Relaxed structures from a DFT study of NH2 adsorbed on Ru(0001) precovered with 5.9 CH3 per nm²

They can include metastable forms and reference structures, such as a clean host or a free molecule. Learned potentials proposed many of the starting structures, and made any amorphous part.

A slab (C6H20NRu64), relaxed in rev-vdW-DF2 with the first 32 atoms held:
91
Lattice="10.8425 0 0 -5.4212 9.3898 0 0 0 22.5" pbc="T T F"
Ru 0 1.565 6
Ru 2.711 1.565 6
Ru 5.421 1.565 6
Ru 8.132 1.565 6
Ru -1.355 3.912 6
Ru 1.355 3.912 6
Ru 4.066 3.912 6
Ru 6.777 3.912 6
Ru -2.711 6.26 6
Ru 0 6.26 6
Ru 2.711 6.26 6
Ru 5.421 6.26 6
Ru -4.066 8.607 6
Ru -1.355 8.607 6
Ru 1.355 8.607 6
Ru 4.066 8.607 6
Ru 1.355 0.783 8.138
Ru 4.066 0.783 8.138
Ru 6.777 0.783 8.138
Ru 9.487 0.783 8.138
Ru 0 3.13 8.138
Ru 2.711 3.13 8.138
Ru 5.421 3.13 8.138
Ru 8.132 3.13 8.138
Ru -1.355 5.477 8.138
Ru 1.355 5.477 8.138
Ru 4.066 5.477 8.138
Ru 6.777 5.477 8.138
Ru -2.711 7.825 8.138
Ru 0 7.825 8.138
Ru 2.711 7.825 8.138
Ru 5.421 7.825 8.138
Ru 6.78 3.89 10.247
Ru 0.005 6.256 10.245
Ru 0.003 1.555 10.272
Ru 2.718 1.557 10.255
Ru 5.426 1.561 10.268
Ru 8.14 1.586 10.294
Ru -1.369 3.897 10.271
Ru 1.365 3.907 10.277
Ru 4.072 3.909 10.266
Ru -2.698 6.236 10.258
Ru 2.726 6.24 10.257
Ru 5.414 6.252 10.264
Ru -4.065 8.617 10.262
Ru -1.337 8.616 10.259
Ru 1.358 8.595 10.262
Ru 4.072 8.599 10.255
Ru 6.805 0.716 12.321
Ru 9.471 0.716 12.332
Ru 1.384 0.802 12.35
Ru -0.047 3.12 12.332
Ru 2.733 3.092 12.334
Ru 5.489 3.127 12.337
Ru -1.318 5.509 12.327
Ru 1.329 5.499 12.326
Ru 6.792 5.532 12.302
Ru -2.733 7.811 12.303
Ru -0.004 7.788 12.329
Ru 2.723 7.831 12.302
Ru 5.475 7.807 12.327
Ru 4.047 0.786 12.351
Ru 4.044 5.455 12.376
Ru 8.15 3.118 12.592
C -4.04 7.088 14.043
C 2.737 1.565 14.059
N 6.619 3.116 14.081
C 0.035 6.331 14.074
C 2.709 9.239 14.063
C -1.342 3.136 14.296
H -0.185 3.182 14.274
H 7.229 0.349 14.498
H 9.034 0.317 14.518
H 1.837 1.047 14.489
H 3.635 1.029 14.474
H 2.752 2.591 14.504
C 3.885 5.412 14.527
H 0.919 5.81 14.517
H -0.872 5.878 14.533
H 6.796 6.07 14.502
H 0.068 7.387 14.46
H -3.142 7.613 14.464
H 5.908 7.622 14.464
H 2.68 8.193 14.464
H 6.588 2.297 14.696
H 6.602 3.947 14.682
H 9.303 2.247 14.913
H -1.601 4.028 14.887
H 4.706 4.809 14.944
H 2.941 4.963 14.877
H 3.951 6.429 14.944

A slab (C6H20NRu64), relaxed in rev-vdW-DF2 with the first 32 atoms held:
91
Lattice="10.8425 0 0 -5.4212 9.3898 0 0 0 22.5" pbc="T T F"
Ru 0 1.565 6
Ru 2.711 1.565 6
Ru 5.421 1.565 6
Ru 8.132 1.565 6
Ru -1.355 3.912 6
Ru 1.355 3.912 6
Ru 4.066 3.912 6
Ru 6.777 3.912 6
Ru -2.711 6.26 6
Ru 0 6.26 6
Ru 2.711 6.26 6
Ru 5.421 6.26 6
Ru -4.066 8.607 6
Ru -1.355 8.607 6
Ru 1.355 8.607 6
Ru 4.066 8.607 6
Ru 1.355 0.783 8.138
Ru 4.066 0.783 8.138
Ru 6.777 0.783 8.138
Ru 9.487 0.783 8.138
Ru 0 3.13 8.138
Ru 2.711 3.13 8.138
Ru 5.421 3.13 8.138
Ru 8.132 3.13 8.138
Ru -1.355 5.477 8.138
Ru 1.355 5.477 8.138
Ru 4.066 5.477 8.138
Ru 6.777 5.477 8.138
Ru -2.711 7.825 8.138
Ru 0 7.825 8.138
Ru 2.711 7.825 8.138
Ru 5.421 7.825 8.138
Ru -2.716 6.263 10.247
Ru 0.012 1.556 10.269
Ru 2.7 1.557 10.264
Ru 5.438 1.554 10.264
Ru 8.134 1.563 10.252
Ru -1.35 3.905 10.269
Ru 1.361 3.911 10.255
Ru 4.072 3.911 10.259
Ru 6.782 3.917 10.261
Ru 5.423 6.242 10.269
Ru 0.016 6.264 10.271
Ru 2.706 6.257 10.265
Ru -4.057 8.615 10.264
Ru -1.349 8.593 10.267
Ru 1.343 8.604 10.266
Ru 4.074 8.611 10.265
Ru 4.075 0.803 12.311
Ru 6.823 0.794 12.337
Ru 9.464 0.82 12.334
Ru 2.772 3.102 12.322
Ru 5.402 3.121 12.325
Ru 8.13 3.102 12.339
Ru 0.035 3.178 12.347
Ru -1.406 5.511 12.314
Ru 4.062 5.514 12.34
Ru 6.795 5.474 12.339
Ru -2.719 7.799 12.332
Ru 2.735 7.802 12.322
Ru 5.39 7.805 12.311
Ru 1.334 0.763 12.379
Ru 1.327 5.409 12.364
Ru 0.018 7.838 12.388
C 4.109 2.344 14.045
C 8.176 1.601 14.074
N 0.627 4.311 14.054
C -2.768 6.262 14.061
C 4.04 7.026 14.057
H 4.132 1.294 14.441
H -2.819 7.314 14.448
C 1.225 0.684 14.53
H 7.276 1.11 14.517
H 9.071 1.107 14.526
H 8.178 2.654 14.472
H 3.238 2.835 14.539
H 5.02 2.853 14.461
H 7.158 5.746 14.462
H 4.029 5.983 14.478
H 3.146 7.537 14.496
H 4.941 7.523 14.494
C 0.135 7.928 14.543
H -1.904 5.791 14.577
H 1.335 3.892 14.663
H -0.087 4.727 14.659
H 0.351 0.127 14.899
H 2.129 0.198 14.931
H 1.162 1.704 14.938
H 0.394 6.932 14.936
H 0.897 8.634 14.904
H -0.835 8.236 14.962

A slab (C6H20NRu64), relaxed in rev-vdW-DF2 with the first 32 atoms held:
91
Lattice="10.8425 0 0 -5.4212 9.3898 0 0 0 22.5" pbc="T T F"
Ru 0 1.565 6
Ru 2.711 1.565 6
Ru 5.421 1.565 6
Ru 8.132 1.565 6
Ru -1.355 3.912 6
Ru 1.355 3.912 6
Ru 4.066 3.912 6
Ru 6.777 3.912 6
Ru -2.711 6.26 6
Ru 0 6.26 6
Ru 2.711 6.26 6
Ru 5.421 6.26 6
Ru -4.066 8.607 6
Ru -1.355 8.607 6
Ru 1.355 8.607 6
Ru 4.066 8.607 6
Ru 1.355 0.783 8.138
Ru 4.066 0.783 8.138
Ru 6.777 0.783 8.138
Ru 9.487 0.783 8.138
Ru 0 3.13 8.138
Ru 2.711 3.13 8.138
Ru 5.421 3.13 8.138
Ru 8.132 3.13 8.138
Ru -1.355 5.477 8.138
Ru 1.355 5.477 8.138
Ru 4.066 5.477 8.138
Ru 6.777 5.477 8.138
Ru -2.711 7.825 8.138
Ru 0 7.825 8.138
Ru 2.711 7.825 8.138
Ru 5.421 7.825 8.138
Ru -4.057 8.606 10.247
Ru -0.007 1.566 10.27
Ru 2.707 1.558 10.262
Ru 5.438 1.557 10.264
Ru 8.138 1.558 10.272
Ru -1.344 3.892 10.269
Ru 1.352 3.919 10.258
Ru 4.075 3.925 10.259
Ru 6.784 3.914 10.263
Ru -2.714 6.269 10.266
Ru 0.013 6.263 10.269
Ru 2.719 6.251 10.275
Ru 5.416 6.252 10.259
Ru -1.349 8.59 10.261
Ru 1.357 8.606 10.253
Ru 4.069 8.604 10.269
Ru 6.782 0.749 12.344
Ru 1.348 0.753 12.334
Ru 4.072 0.811 12.314
Ru 2.767 3.098 12.303
Ru 5.398 3.099 12.318
Ru 8.125 3.167 12.335
Ru -1.408 5.486 12.3
Ru 6.789 5.46 12.323
Ru 0.015 7.836 12.348
Ru 2.675 7.831 12.337
Ru 5.461 7.84 12.325
Ru -2.732 7.857 12.343
Ru 9.489 0.817 12.385
Ru 0.051 3.174 12.365
Ru 1.328 5.426 12.362
Ru 4.074 5.508 12.376
C 4.088 2.319 14.045
N 0.672 4.311 14.063
C 8.072 4.721 14.063
C -4.024 8.593 14.06
C 1.33 8.567 14.054
H 1.39 0.243 14.479
H 6.74 0.216 14.476
C 9.487 0.994 14.539
H 4.099 1.278 14.465
H 3.225 2.835 14.526
H 5.008 2.82 14.452
H 8.117 3.702 14.519
H 7.156 5.21 14.486
H -1.918 5.31 14.482
C 4.07 5.691 14.524
H -3.115 8.093 14.49
H 0.424 8.051 14.474
H 2.215 8.055 14.506
H 5.935 8.075 14.503
H 1.402 3.907 14.656
H -0.034 4.713 14.685
H 8.568 1.475 14.908
H -0.497 1.583 14.895
H 4.907 5.114 14.95
H 3.126 5.295 14.93
H 4.167 6.732 14.87
H 4.121 9.374 14.976

A slab (C6H20NRu64), relaxed in rev-vdW-DF2 with the first 32 atoms held:
91
Lattice="10.8425 0 0 -5.4212 9.3898 0 0 0 22.5" pbc="T T F"
Ru 0 1.565 6
Ru 2.711 1.565 6
Ru 5.421 1.565 6
Ru 8.132 1.565 6
Ru -1.355 3.912 6
Ru 1.355 3.912 6
Ru 4.066 3.912 6
Ru 6.777 3.912 6
Ru -2.711 6.26 6
Ru 0 6.26 6
Ru 2.711 6.26 6
Ru 5.421 6.26 6
Ru -4.066 8.607 6
Ru -1.355 8.607 6
Ru 1.355 8.607 6
Ru 4.066 8.607 6
Ru 1.355 0.783 8.138
Ru 4.066 0.783 8.138
Ru 6.777 0.783 8.138
Ru 9.487 0.783 8.138
Ru 0 3.13 8.138
Ru 2.711 3.13 8.138
Ru 5.421 3.13 8.138
Ru 8.132 3.13 8.138
Ru -1.355 5.477 8.138
Ru 1.355 5.477 8.138
Ru 4.066 5.477 8.138
Ru 6.777 5.477 8.138
Ru -2.711 7.825 8.138
Ru 0 7.825 8.138
Ru 2.711 7.825 8.138
Ru 5.421 7.825 8.138
Ru 1.362 8.591 10.248
Ru -0.006 1.548 10.267
Ru 2.718 1.558 10.254
Ru 5.423 1.564 10.269
Ru 8.15 1.566 10.27
Ru -1.358 3.902 10.267
Ru 1.368 3.909 10.261
Ru 4.07 3.915 10.266
Ru 6.784 3.909 10.258
Ru 5.415 6.246 10.266
Ru -2.701 6.256 10.255
Ru -0.008 6.259 10.27
Ru 2.729 6.254 10.266
Ru -4.061 8.617 10.264
Ru -1.344 8.602 10.261
Ru 4.061 8.609 10.264
Ru 6.782 0.714 12.309
Ru 1.392 0.815 12.337
Ru 4.044 0.789 12.343
Ru 2.731 3.086 12.33
Ru 5.481 3.132 12.349
Ru -0.004 3.158 12.318
Ru -1.326 5.449 12.344
Ru 1.328 5.449 12.31
Ru 6.788 5.545 12.317
Ru -2.724 7.805 12.322
Ru 0.013 7.839 12.337
Ru 2.683 7.827 12.334
Ru 5.447 7.817 12.314
Ru 9.51 0.784 12.386
Ru 8.063 3.129 12.37
Ru 4.045 5.46 12.381
C -4.046 7.09 14.044
C 2.768 1.577 14.075
N 6.757 3.084 14.054
C -0.026 4.684 14.057
C 1.334 8.545 14.064
H 5.9 7.636 14.442
C 9.647 0.834 14.542
H 1.892 1.049 14.523
H 3.681 1.058 14.478
H 2.786 2.604 14.517
H -0.032 3.655 14.497
H -0.937 5.197 14.473
H 0.853 5.216 14.496
C 3.915 5.423 14.531
H 6.786 6.09 14.538
H -3.148 7.625 14.458
H 0.429 8.013 14.469
H 2.22 7.981 14.458
H 6.776 0.145 14.568
H 6.757 2.259 14.661
H 6.75 3.908 14.661
H -0.217 1.186 14.902
H 8.883 1.519 14.94
H 2.993 4.949 14.901
H 4.765 4.856 14.942
H 3.951 6.449 14.932
H 4.056 9.219 14.958

A slab (C6H20NRu64), relaxed in rev-vdW-DF2 with the first 32 atoms held:
91
Lattice="10.8425 0 0 -5.4212 9.3898 0 0 0 22.5" pbc="T T F"
Ru 0 1.565 6
Ru 2.711 1.565 6
Ru 5.421 1.565 6
Ru 8.132 1.565 6
Ru -1.355 3.912 6
Ru 1.355 3.912 6
Ru 4.066 3.912 6
Ru 6.777 3.912 6
Ru -2.711 6.26 6
Ru 0 6.26 6
Ru 2.711 6.26 6
Ru 5.421 6.26 6
Ru -4.066 8.607 6
Ru -1.355 8.607 6
Ru 1.355 8.607 6
Ru 4.066 8.607 6
Ru 1.355 0.783 8.138
Ru 4.066 0.783 8.138
Ru 6.777 0.783 8.138
Ru 9.487 0.783 8.138
Ru 0 3.13 8.138
Ru 2.711 3.13 8.138
Ru 5.421 3.13 8.138
Ru 8.132 3.13 8.138
Ru -1.355 5.477 8.138
Ru 1.355 5.477 8.138
Ru 4.066 5.477 8.138
Ru 6.777 5.477 8.138
Ru -2.711 7.825 8.138
Ru 0 7.825 8.138
Ru 2.711 7.825 8.138
Ru 5.421 7.825 8.138
Ru 8.132 1.567 10.246
Ru 2.724 6.262 10.245
Ru -1.352 8.606 10.245
Ru 0.009 1.565 10.267
Ru 2.723 1.575 10.285
Ru 5.415 1.561 10.258
Ru -1.351 3.918 10.264
Ru 1.359 3.91 10.261
Ru 4.079 3.899 10.278
Ru 6.78 3.902 10.27
Ru -2.702 6.257 10.273
Ru -0.004 6.253 10.262
Ru 5.418 6.252 10.255
Ru -4.067 8.583 10.266
Ru 1.363 8.617 10.264
Ru 4.081 8.601 10.261
Ru 1.35 0.711 12.309
Ru 4.077 0.769 12.344
Ru 6.81 0.816 12.338
Ru 9.449 0.796 12.314
Ru 8.156 3.096 12.322
Ru 6.764 5.445 12.33
Ru 1.386 5.535 12.305
Ru 4.011 5.513 12.329
Ru -2.652 7.836 12.326
Ru 2.718 7.817 12.323
Ru -0.022 7.853 12.326
Ru 5.445 7.862 12.347
Ru 0.065 3.132 12.353
Ru 2.657 3.13 12.378
Ru 5.436 3.19 12.37
Ru -1.345 5.457 12.381
C 8.171 1.544 14.067
N 1.345 3.085 14.059
C 2.68 6.381 14.084
C -1.284 8.645 14.062
C 5.862 4.23 14.233
H 6.483 5.189 14.317
C -4.921 8.672 14.292
H 1.117 0.228 14.391
H 4.118 0.306 14.465
H 7.232 1.073 14.47
H 8.196 2.587 14.47
C -1.324 5.334 14.541
H 1.753 5.929 14.509
H 2.67 7.445 14.453
H -2.152 8.112 14.512
H -0.37 8.169 14.499
H 9.021 1.016 14.553
H 3.546 5.899 14.582
H 1.348 2.263 14.669
H 1.306 3.911 14.662
H 6.43 3.505 14.836
H 4.932 4.47 14.768
H -4.325 7.911 14.821
H -1.236 4.298 14.898
H -0.472 5.907 14.939
H 5 8.865 14.862
H -2.246 5.769 14.957
